Calculated properties

amorphous InGaZnO4 of low density (5.53 g/cm³), O atom (of a hydroxyl; neighbours Zn at 1.93 Å (which has 4 O), Zn at 1.98 Å (5 O); H at 0.973 Å; 0.97 Å from the defect) at interstitial H (charge -1; as a hydroxyl; nearest metals Zn at 2.4 Å, Zn at 2.6 Å, In at 2.8 Å, Zn at 3.2 Å and In at 3.3 Å) | HSE06 on r2SCAN geometries (remark: such values missed their lab check; a learned potential made the glass; metals trap two of the electrons, and in HSE06 such forms are almost never as stable as charge +1) | ¹⁷O QCC (C_Q): -6.29 MHz | quadrupolar asymmetry parameter ηQ: 0.68